Calculations on AgCl2Rb [P4/mmm, no. 123] with DFT (PBEsol) yield a crystal density of 4.057 g/cc, an average nearest-neighbor distance ⟨dNN⟩ of 2.986 Å, a cell parameter a of 4.256 Å, a lattice parameter c of 5.971 Å and an average of the 6 shortest interatomic distances from the Rb site of 3.001 Å.
Calculations on KLaO6Zr2 [P4/mmm, no. 123] with DFT (r2SCAN) yield a crystal density of 5.369 g/cc, an average nearest-neighbor distance ⟨dNN⟩ of 2.226 Å, a cell parameter a of 4.116 Å, a lattice parameter c of 8.335 Å and an average of the 6 shortest interatomic distances from the Zr site of 2.081 Å.
Calculations on Ag [I4/mmm] with DFT (PBE) yield a crystal density of 9.966 g/cc, an average nearest-neighbor distance ⟨dNN⟩ of 2.863 Å, a cell parameter a of 3.397 Å, a lattice parameter c of 3.116 Å and an average of the 14 shortest interatomic distances from the Ag site of 3.051 Å. In experiments on Ag (phase not stated), the density is 10.5 g/cm³ (293 K, cubic).
With DFT (PBE), we obtain for HgPtSe2 [C2/m, no. 12] (remark: doubtful) a crystal density of 8.278 g/cc and a cell parameter a of 9.675 Å.
Calculations on AlGaSb2 [Pmn21, no. 31] with DFT (PBE) yield a crystal density of 4.698 g/cc, an average nearest-neighbor distance ⟨dNN⟩ of 2.690 Å, a cell parameter a of 4.401 Å, a unit-cell parameter b of 8.806 Å, a lattice parameter c of 6.207 Å and an average of the 4 shortest interatomic distances from the Sb site of 2.693 Å.
With DFT (PBEsol), we obtain for Pd [Fm-3m, no. 225] a crystal density of 12.15 g/cc, an average nearest-neighbor distance ⟨dNN⟩ of 2.740 Å, a cell parameter a of 3.874 Å and an average of the 12 shortest interatomic distances from the Pd site of 2.740 Å. Experimentally, it has a density of 12 g/cm³ (cubic, 293 K) and a = 3.89 Å (cubic).
With DFT (PBE), we obtain for AlGaInSb3 [Cm, no. 8] a crystal density of 4.973 g/cc, an average nearest-neighbor distance ⟨dNN⟩ of 2.719 Å, a cell parameter a of 14.90 Å, a unit-cell parameter b of 4.493 Å, a lattice parameter c of 6.362 Å and a β angle of the conventional unit cell of 115.3 deg.
Calculations on AuSb4 [C2/c, no. 15] with DFT (PBEsol) yield a crystal density of 8.575 g/cc, an average nearest-neighbor distance ⟨dNN⟩ of 2.800 Å, a cell parameter a of 6.296 Å, a unit-cell parameter b of 12.16 Å, a lattice parameter c of 6.986 Å and a β angle of the conventional unit cell of 97.98 deg.
Calculations on ScAlP2 [P3m1] with DFT (PBE) yield a crystal density of 2.364 g/cc, an average nearest-neighbor distance ⟨dNN⟩ of 2.430 Å, a cell parameter a of 4.033 Å, a lattice parameter c of 6.678 Å and an average of the 4 shortest interatomic distances from the P site of 2.483 Å.
With DFT (PBEsol), we obtain for In2SnO5 [Pnma] a crystal density of 6.295 g/cc, an average nearest-neighbor distance ⟨dNN⟩ of 2.023 Å, a cell parameter a of 8.728 Å, a unit-cell parameter b of 7.161 Å, a lattice parameter c of 7.232 Å and an average distance from the In site to its first coordination shell of 2.153 Å.
With DFT (r2SCAN), we obtain for cubic BiRb3 (under uniaxial strain of +1.6% in the [110] direction) a crystal density of 4.207 g/cc, an average nearest-neighbor distance ⟨dNN⟩ of 3.895 Å, a minimum first-shell distance around Rb of 3.894 Å, a maximum distance from Rb to its first-shell neighbors of 3.923 Å and a mean transverse strain ε_trans of -0.452 %. As measured, unstrained BiRb3 (cubic, Fm-3m) has a density of 4.27 g/cm³ (X-ray density).
With DFT (PBE), we obtain for Al3GaN6Sc2 [Cm, no. 8] a crystal density of 3.736 g/cc, an average nearest-neighbor distance ⟨dNN⟩ of 1.942 Å, a cell parameter a of 11.79 Å, a unit-cell parameter b of 3.271 Å, a lattice parameter c of 7.667 Å and a β angle of the conventional unit cell of 102.6 deg.
Calculations on SSe3Ti2 [P3m1, no. 156] with PBE+D3(BJ) yield a crystal density of 5.075 g/cc, an average nearest-neighbor distance ⟨dNN⟩ of 2.496 Å, a cell parameter a of 3.446 Å, a lattice parameter c of 23.21 Å and an average of the 6 shortest interatomic distances from the Ti site of 2.508 Å.
Calculations on SbScSeTe2 [R3m, no. 160] with PBE+D3(BJ) yield a crystal density of 5.997 g/cc, an average nearest-neighbor distance ⟨dNN⟩ of 2.861 Å, a cell parameter a of 4.056 Å, a lattice parameter c of 29.20 Å and an average of the 6 shortest interatomic distances from the Sc site of 2.829 Å.
With DFT (PBEsol), we obtain for HfO6Pb2Zr [P4mm, no. 99] a crystal density of 9.113 g/cc, an average nearest-neighbor distance ⟨dNN⟩ of 2.130 Å, a cell parameter a of 5.811 Å, a lattice parameter c of 4.210 Å and a d_min(Pb–any atom) of 2.561 Å.
Calculations on Hf2TiTaN4 [P2/m] with DFT (PBE) yield a crystal density of 12.16 g/cc, an average nearest-neighbor distance ⟨dNN⟩ of 2.207 Å, a cell parameter a of 5.406 Å, a unit-cell parameter b of 3.151 Å, a lattice parameter c of 5.457 Å and a β angle of the conventional unit cell of 109.5 deg.
Calculations on Ba2LaNbO6 [C2/m, no. 12] with DFT (PBEsol) yield a crystal density of 6.332 g/cc, an average nearest-neighbor distance ⟨dNN⟩ of 2.167 Å, a cell parameter a of 10.43 Å, a unit-cell parameter b of 6.038 Å, a lattice parameter c of 6.130 Å and a β angle of the conventional unit cell of 125.0 deg.
Calculations on AsBrHg2 [P3m1, no. 156] with DFT (PBEsol) yield a crystal density of 7.354 g/cc, an average nearest-neighbor distance ⟨dNN⟩ of 2.645 Å, a cell parameter a of 4.462 Å, a lattice parameter c of 7.281 Å and an average distance from the Hg site to its first coordination shell of 2.723 Å.
With rev-vdW-DF2, we obtain for PbSe2Sn [Pmn21, no. 31] a crystal density of 7.097 g/cc, an average nearest-neighbor distance ⟨dNN⟩ of 2.829 Å, a cell parameter a of 4.317 Å, a unit-cell parameter b of 11.97 Å, a lattice parameter c of 4.380 Å and an average distance from the Se site to its first coordination shell of 3.015 Å.
With DFT (PBE), we obtain for Al2GaInSb4 [Pm, no. 6] a crystal density of 4.763 g/cc, an average nearest-neighbor distance ⟨dNN⟩ of 2.712 Å, a cell parameter a of 7.344 Å, a unit-cell parameter b of 4.462 Å, a lattice parameter c of 7.720 Å and a β angle of the conventional unit cell of 90.04 deg.
Calculations on O2PbRb2 [P212121, no. 19] with DFT (PBEsol) yield a crystal density of 5.547 g/cc, an average nearest-neighbor distance ⟨dNN⟩ of 2.400 Å, a cell parameter a of 5.792 Å, a unit-cell parameter b of 7.541 Å, a lattice parameter c of 11.24 Å and an average of the 4 shortest interatomic distances from the Rb site of 2.859 Å.
With PBE+D3(BJ), we obtain for HfTiSSe3 [P3m1] a crystal density of 6.319 g/cc, an average nearest-neighbor distance ⟨dNN⟩ of 2.563 Å, a cell parameter a of 3.577 Å, a lattice parameter c of 11.75 Å and an average of the 6 shortest interatomic distances from the Ti site of 2.511 Å.
Calculations on TiSSe [P-3m1] with PBE+D3(BJ) yield a crystal density of 4.583 g/cc, an average nearest-neighbor distance ⟨dNN⟩ of 2.476 Å, a cell parameter a of 3.412 Å, a lattice parameter c of 11.42 Å and an average of the 6 shortest interatomic distances from the Ti site of 2.476 Å.
Calculations on stishovite (SiO2) [P42/mnm] with DFT (PBE) yield a crystal density of 4.128 g/cc, an average nearest-neighbor distance ⟨dNN⟩ of 1.774 Å, a cell parameter a of 4.238 Å, a lattice parameter c of 2.691 Å and a d_min(Si–any atom) of 1.774 Å. In the lab, it shows a density of 4.289 g/cm³ (stishovite) and a = 4.18, c = 2.66 Å (stishovite, 298 K).